Simulation summary

r2SCANh gives Sc7Ga5Ge6O30 (P1) (remark: doubtful: it includes the strain energy of another functional's geometry) an enthalpy of mixing ΔH_mix from the C2/c end members Sc2GeO5 and Ga2GeO5 of 25.27 meV atom⁻¹.